DFT results

r²SCAN gives RuTaO4 in P-42_1m, no. 113 a largest atomic moment of 0.47 μB, a magnetisation of 0.00 T and a lead of parallel spins over the best other order of -12 meV per magnetic atom.